{"formula": "hexagonal CaZn2Ga3", "sg": "P6/mmm", "xc": "r2SCAN meta-GGA", "enthalpy of formation [eV atom⁻¹]": -0.23}
{"formula": "Os2B3", "sg": "P63/mmc", "xc": "mBEEF", "enthalpy of formation [eV atom⁻¹]": -0.16}
{"formula": "HfZrCN", "sg": "P-6m2", "xc": "revTPSS", "remark": "doubtful: it includes the strain energy of another functional's geometry", "enthalpy of formation [eV atom⁻¹]": -1.35}
{"formula": "ScPt6Zn", "sg": "P4/mmm", "xc": "HSE06 hybrid DFT", "enthalpy of formation [eV atom⁻¹]": -0.84}
{"formula": "monoclinic Cu2Ga2S3Se", "sg": "Cm", "xc": "r2SCAN+rVV10", "enthalpy of formation [eV atom⁻¹]": -0.54}
{"formula": "NaLiHgSiSe4", "sg": "I-4", "xc": "PET-OMAD-S+D3(BJ) (machine-learned potential)", "enthalpy of formation [eV atom⁻¹]": -0.62}
{"formula": "CoAuIn", "sg": "Imma", "xc": "rVV10", "remark": "doubtful: it includes the strain energy of another functional's geometry", "enthalpy of formation [eV atom⁻¹]": 0.12}
{"formula": "tetragonal SrTaNO2", "sg": "P4mm", "xc": "MS0", "enthalpy of formation [eV atom⁻¹]": -2.48}